DFT results

When the aqueous cleavage of the Si-B bond of Si(OH)3-BH3⁻ (a cluster model of boron-doped silicon) by water (3 further explicit waters, in pure water, direct path with no adduct) is calculated with r2SCAN-D4/SMD//B3LYP-D4 (remark: this method missed its lab check), the largest free energy barrier at 25 °C measured from the reactants or any preceding minimum is 111.1 kJ/mol and the log10(k_Eyring/s⁻¹) per bond at 25 °C in pure water is -6.7.
When the aqueous cleavage of the B-O bond of B(OH)2-OB(OH)2 (a cluster model of B2O3) by acid hydrolysis with H3O⁺ (3 further explicit waters, etchant at 1 mol/L, an alternative to the lowest path found, associative path) is calculated with LC-ωPBE-D3(BJ)/SMD//B3LYP-D4 (remark: this method missed its lab check; probably too high, as the hydronium must stay beside the bond), the largest free energy barrier at 25 °C measured from the reactants or any preceding minimum is 73.7 kJ/mol.
We ran DLPNO-CCSD(T)/CBS//B3LYP-D4 plus ωB97M-V/SMD solvation on hydrolysis of the Ge–Si bond in the SiGe cluster model GeH2(OH)-SiH3 by H2O in aqueous solution (3 further explicit waters, in pure water, direct path with no adduct) (remark: this method missed its lab check; ωB97M-V's barriers for Ge and SiGe are far above those from measured etch rates) and found that its largest free energy barrier at 25 °C measured from the reactants or any preceding minimum is 182.3 kJ/mol and its log10(k_Eyring/s⁻¹) per bond at 25 °C in pure water is -19.1.
We ran LC-ωPBE-D3(BJ)/SMD//B3LYP-D4 on the aqueous cleavage of the Si-N bond of Si(NHSiH3)3-NH2 (a cluster model of silicon nitride) by H3PO4 with H3O⁺ (3 further explicit waters, etchant at 1 mol/L, its parts already together, associative path) (remark: this method missed its lab check; ωB97M-V's Si-N barriers are far below those from measured etch rates) and found that its largest free energy barrier at 25 °C measured from the reactants or any preceding minimum is 19.3 kJ/mol and its log10 k (Eyring, per bond, k in s⁻¹, 25 °C, 1 M preassociated etchant) is 9.4.
When Si–Si bond scission by HF2⁻ in water for the silicon model cluster Si(SiH3)2(OH)–SiH3 (3 further explicit waters, etchant at 1 mol/L, associative path) is calculated with r2SCAN-D4/SMD//B3LYP-D4 (remark: this method missed its lab check; rough, as its top isn't a saddle), the largest free energy barrier at 25 °C measured from the reactants or any preceding minimum is 75.0 kJ/mol and the log10 of the per-bond transition state theory rate in s⁻¹ at 25 °C in 1 M etchant is -0.3.
When the aqueous cleavage of the Hf-O bond of Hf(OH)3-OZr(OH)3 (a cluster model of doped or mixed HfO2) by HF (3 further explicit waters, etchant at 1 mol/L, a path on which the metal first binds the new group) is calculated with ωB97M-V/SMD//B3LYP-D4 (remark: this method missed its lab check; the metal has fewer neighbors than in many solids, so may react far more easily than its film; the metal may hold too few waters; ωB97M-V's barriers on metals are below measured ones; forms with a further bridge, which can be much lower, were left out), the largest free energy barrier at 25 °C measured from the reactants or any preceding minimum is 78.5 kJ/mol and the log10 of the per-bond transition state theory rate in s⁻¹ at 25 °C in 1 M etchant is -1.0.
We ran ωB97M-V/C-PCM//B3LYP-D4 on Si–O bond hydrolysis of Si(CH3)3-OSi(CH3)3 in water (3 further explicit waters, in pure water, direct path with no adduct) (remark: this method missed its lab check) and found that its largest free energy barrier at 25 °C measured from the reactants or any preceding minimum is 175.7 kJ/mol and its log10(k_Eyring/s⁻¹) per bond at 25 °C in pure water is -18.0.
When the cleavage of the Ge–Si bond by aqueous F⁻ in the GeH2(OH)-SiH3 cluster model of SiGe (3 further explicit waters, etchant at 1 mol/L, an alternative to the lowest path found, direct path with no adduct) is calculated with ωB97M-V/C-PCM//B3LYP-D4 (remark: this method missed its lab check; rough, as a constrained structure stands in for a saddle; ωB97M-V's barriers for Ge and SiGe are far above those from measured etch rates), the largest free energy barrier at 25 °C measured from the reactants or any preceding minimum is 130.4 kJ/mol.
We ran r2SCAN-D4/SMD//B3LYP-D4 on H3PO4-assisted hydrolysis of the B-O bond in B(OH)F-OSi(OH)3 (a borosilicate glass cluster model) in aqueous solution (3 further explicit waters, etchant at 1 mol/L, associative path) (remark: this method missed its lab check) and found that its Δ‡G at 25 °C (greatest increase from the reactants or any preceding local minimum, counting those off the path) is 51.7 kJ/mol and its log10 of the per-bond transition state theory rate in s⁻¹ at 25 °C in 1 M etchant is 3.7.
We ran r2SCAN-D4/SMD//B3LYP-D4 on the aqueous cleavage of the B-O bond of [B(OH)3-OSiH3]⁻ (a cluster model of borosilicate glass) by HF2⁻ (3 further explicit waters, etchant at 1 mol/L, dissociative path) (remark: this method missed its lab check; continuum solvation is poor at so high a charge) and found that its largest free energy barrier at 25 °C measured from the reactants or any preceding minimum is 34.8 kJ/mol and its log10 of the per-bond transition state theory rate in s⁻¹ at 25 °C in 1 M etchant is 6.7.
We ran r2SCAN-D4/SMD//B3LYP-D4 on HF-assisted hydrolysis of the B-O bond in B(OH)2-OSi(OH)3 (a borosilicate glass cluster model) in aqueous solution (3 further explicit waters, etchant at 1 mol/L, associative path) (remark: this method missed its lab check) and found that its largest free energy barrier at 25 °C measured from the reactants or any preceding minimum is 43.6 kJ/mol and its log10 of the per-bond transition state theory rate in s⁻¹ at 25 °C in 1 M etchant is 5.1.
When the aqueous cleavage of the Si-N bond of Si(NH2)2F-NHSiH3 (a cluster model of silicon nitride) by H2O2 (keeping its O-O bond) (3 further explicit waters, etchant at 1 mol/L, associative path) is calculated with LC-ωPBE-D3(BJ)/SMD//B3LYP-D4 (remark: this method missed its lab check; probably overstates the barrier, as another protonated group would leave first; ωB97M-V's Si-N barriers are far below those from measured etch rates), the largest free energy barrier at 25 °C measured from the reactants or any preceding minimum is 52.3 kJ/mol and the log10 of the per-bond transition state theory rate in s⁻¹ at 25 °C in 1 M etchant is 3.6.
When the aqueous cleavage of the Si-Si bond of SiH2-SiH2 in the ring SiH2(SiH2)3 (a cluster model of amorphous silicon) by water (3 further explicit waters, in pure water, direct path with no adduct) is calculated with r2SCAN-D4/SMD//B3LYP-D4 (remark: this method missed its lab check), the largest free energy barrier at 25 °C measured from the reactants or any preceding minimum is 89.1 kJ/mol and the log10(k_Eyring/s⁻¹) per bond at 25 °C in pure water is -2.8.
When Si–Si bond breaking by F⁻ attack on SiH(SiH3)2-SiH3 in water (cluster model for Si) (3 further explicit waters, etchant at 1 mol/L, an alternative to the lowest path found, direct path with no adduct) is calculated with ωB97M-V/SMD//B3LYP-D4 (remark: this method missed its lab check), the largest free energy barrier at 25 °C measured from the reactants or any preceding minimum is 117.1 kJ/mol.
When aqueous Si-O scission with HCl as the etching species (Si(OSiH3)F2-OSiH3 cluster for SiO2) (3 further explicit waters, etchant at 1 mol/L, its parts already together, associative path) is calculated with ωB97M-V/SMD//B3LYP-D4 (remark: this method missed its lab check), the largest free energy barrier at 25 °C measured from the reactants or any preceding minimum is 89.6 kJ/mol and the log10 k (Eyring, per bond, k in s⁻¹, 25 °C, 1 M preassociated etchant) is -2.9.
When Si nitride Si-N bond cleavage by F⁻ (Si(NH2)2(OH)-NHSiH3 cluster, water as solvent) (3 further explicit waters, etchant at 1 mol/L, an alternative to the lowest path found, associative path) is calculated with PBE0-D3(BJ)/SMD//B3LYP-D4 (remark: this method missed its lab check; ωB97M-V's Si-N barriers are far below those from measured etch rates), the largest free energy barrier at 25 °C measured from the reactants or any preceding minimum is 70.2 kJ/mol.